PBE run on GeZr2O6 (space group C2), +0.5% uniaxial strain along [001] (remark: doubtful) finished: hole mass (harmonic mean over directions) = 3.640 m_e
optB88-vdW run on Ba3ZrTi2O9 (space group P4/mmm), +4.5% shear strain between [110] and [001] finished: hole mass (harmonic mean over directions) = 1.257 m_e